Computed values

| formula | space group | functional | remark | result |
|---|---|---|---|---|
| BeP4Si2Zn | #82 | r2SCAN | signs depend on the cell's orientation | piezo coefficient d14 1.3 pC/N; piezo coefficient d15 -0.1 pC/N; piezo coefficient d31 0.1 pC/N; piezo coefficient d36 1.4 pC/N |
| half-Heusler AsCoTi | - | r2SCAN | signs depend on the cell's orientation | piezo coefficient d14 -6.5 pC/N |
| LaMnO6SrTa | #7 | r2SCAN+U and HSE06 | signs depend on the cell's orientation | piezo coefficient d31 1.2 pC/N; piezo coefficient d32 -0.5 pC/N; piezo coefficient d33 -2.0 pC/N; piezo coefficient d35 -0.3 pC/N |
| BaGe2P2 | P42mc | r2SCAN | signs depend on the cell's orientation | piezo coefficient d15 -1.8 pC/N; piezo coefficient d31 0.0 pC/N; piezo coefficient d33 0.3 pC/N |